Simulation summary

| crystal | method | distance from the center of the largest interstitial hole to the nearest nucleus [Å] |
|---|---|---|
| Σ39 (752)[-111] symmetric tilt grain boundary in fcc Al | r²SCAN | 2.25 |